Computed values

the aqueous cleavage of the Ge-Ge bond of Ge(OH)F2-GeH3 (a cluster model of germanium) by HF, 3 further explicit waters, etchant at 1 mol/L, associative path
functional: r2SCAN-D4/SMD//B3LYP-D4
remark: this method missed its lab check; ωB97M-V's barriers for Ge and SiGe are far above those from measured etch rates
ΔG‡(25 °C, largest rise from reactants or any earlier minimum): 172.5 kJ/mol
log10 k (Eyring, per bond, k in s⁻¹, 25 °C, 1 M etchant): -17.4

the aqueous cleavage of the V-O bond of VO(OH)2-OVO(OH)2 (a cluster model of V2O5) by HF, 3 further explicit waters, etchant at 1 mol/L, an alternative to the lowest path found, a path on which the metal first binds the new group
functional: r2SCAN-D4/SMD//B3LYP-D4
remark: this method missed its lab check; the metal has fewer neighbors than in many solids, so may react far more easily than its film; the metal may hold too few waters; ωB97M-V's barriers on metals are below measured ones; forms with a further bridge, which can be much lower, were left out
ΔG‡(25 °C, largest rise from reactants or any earlier minimum): 58.9 kJ/mol

the aqueous cleavage of the Si-O bond of Si(OSiH3)(OH)2-OSiH3 (a cluster model of SiO2) by acid hydrolysis with H3O⁺, 6 further explicit waters, etchant at 1 mol/L, an alternative to the lowest path found, associative path
functional: LC-ωPBE-D3(BJ)/SMD//B3LYP-D4
remark: this method missed its lab check; probably too high, as the hydronium must stay beside the bond
ΔG‡(25 °C, largest rise from reactants or any earlier minimum): 82.0 kJ/mol

the aqueous oxidation of the Ge-H bond of Ge(SiH3)(OH)2-H (a cluster model of SiGe) by H2O2, 3 further explicit waters, etchant at 1 mol/L, multistep oxidation
functional: LC-ωPBE-D3(BJ)/SMD//B3LYP-D4
remark: this method missed its lab check; ωB97M-V's barriers for Ge and SiGe are far above those from measured etch rates
ΔG‡(25 °C, largest rise from reactants or any earlier minimum): 170.2 kJ/mol
log10 k (Eyring, per bond, k in s⁻¹, 25 °C, 1 M etchant): -17.0

aqueous cleavage of the Si-Sb bond of SiH2(OH)-SbH2 (a cluster model of antimony-doped silicon) by OH⁻ with N(CH3)4⁺, with 3 extra waters treated explicitly, 1 mol L⁻¹ preassembled etchant, via an associative path other than the lowest path identified
functional: ωB97M-V/C-PCM//B3LYP-D4
remark: this method missed its lab check
ΔG‡(25 °C, largest rise from reactants or any earlier minimum): 57.9 kJ/mol

the aqueous oxidation of the Ge-Si bond of Ge(SiH3)2(OH)-SiH3 (a cluster model of SiGe) by H2O2 with HF, 3 further explicit waters, etchant at 1 mol/L, its parts already together, multistep oxidation
functional: ωB97M-V/C-PCM//B3LYP-D4
remark: this method missed its lab check; ωB97M-V's barriers for Ge and SiGe are far above those from measured etch rates
ΔG‡(25 °C, largest rise from reactants or any earlier minimum): 71.9 kJ/mol
lg(k/s⁻¹) per bond from Eyring theory at 25 °C and c(preassociated etchant) = 1 mol/L: 0.2

Si–C bond cleavage by aqueous OH⁻ in the low-k organosilicate cluster model Si(OH)3-CH3, etchant 1 mol dm⁻³, 1 additional explicit solvent water, associative mechanism
functional: LC-ωPBE-D3(BJ)/SMD//B3LYP-D4
remark: this method missed its lab check; B3LYP-D4 and ωB97M-V disagree, so the saddle may be misplaced; with so few waters the barrier may be far off
ΔG‡(25 °C, largest rise from reactants or any earlier minimum): 120.5 kJ/mol
log10 k (Eyring, per bond, k in s⁻¹, 25 °C, 1 M etchant): -8.3

reaction Si(OSiH3)2F-OSiH3 + HO2⁻ (aq, Si-O cleavage, anion O-O bond kept, SiO2 cluster model), with 3 extra explicit water molecules and 1 M etchant, via an associative route
functional: ωB97M-V/C-PCM//B3LYP-D4
remark: this method missed its lab check; another of the molecules may react from a side branch more easily
ΔG‡(25 °C, largest rise from reactants or any earlier minimum): 65.2 kJ/mol
log10 k (Eyring, per bond, k in s⁻¹, 25 °C, 1 M etchant): 1.4

neutral hydrolysis in water of the Zr–O bond in the Zr silicate cluster model Zr(OSiH3)2(OH)–OSiH3, 3 extra explicit H2O, pure water, hydrolysis reaction
functional: ωB97M-V/SMD//B3LYP-D4
remark: this method missed its lab check; the metal has fewer neighbors than in many solids, so may react far more easily than its film; the metal may hold too few waters; ωB97M-V's barriers on metals are below measured ones; forms with a further bridge, which can be much lower, were left out
ΔG‡(25 °C, largest rise from reactants or any earlier minimum): 52.0 kJ/mol
lg(k/s⁻¹) per bond from Eyring theory in pure H2O at 25 °C: 3.7

Si etch reaction in which HF2⁻(aq) accompanied by NH4⁺(aq) cleaves the Si-Si bond of the model cluster Si(SiH3)3-SiH3, 3 more waters included explicitly, 1 mol dm⁻³ etchant with its components already associated, proceeds directly with no adduct
functional: ωB97M-V/C-PCM//B3LYP-D4
remark: this method missed its lab check
ΔG‡(25 °C, largest rise from reactants or any earlier minimum): 143.4 kJ/mol
lg(k/s⁻¹) per bond from Eyring theory at 25 °C and c(preassociated etchant) = 1 mol/L: -12.3

wet-chemical oxidation of the germanium–silicon bond in Ge(OH)3–SiH3 (SiGe cluster model) by aqueous peracetic acid, microsolvated by 3 additional H2O, c(etchant) = 1 mol/L, oxidation in multiple steps
functional: r2SCAN-D4/SMD//B3LYP-D4
remark: this method missed its lab check; ωB97M-V's barriers for Ge and SiGe are far above those from measured etch rates
ΔG‡(25 °C, largest rise from reactants or any earlier minimum): 49.4 kJ/mol
log10 k (Eyring, per bond, k in s⁻¹, 25 °C, 1 M etchant): 4.1

rupture of the Si–N linkage upon H2F3⁻ attack on Si(NH2)F2–NHSiH3 (a molecular model of silicon nitride) in aqueous media, with 3 extra explicit water molecules and 1 M etchant, via an associative route
functional: r2SCAN-D4/SMD//B3LYP-D4
remark: this method missed its lab check; another path, with a much lower barrier, may be taken instead; ωB97M-V's Si-N barriers are far below those from measured etch rates
ΔG‡(25 °C, largest rise from reactants or any earlier minimum): 27.4 kJ/mol
log10 k (Eyring, per bond, k in s⁻¹, 25 °C, 1 M etchant): 8.0